Calculated properties

[PET-OMat-S (machine-learned potential)] ZrPtS₂Se₂, ultrathin sheet, under an in-plane biaxial strain of -0.75% (remark: without LO-TO splitting): top optical phonon = 362 cm⁻¹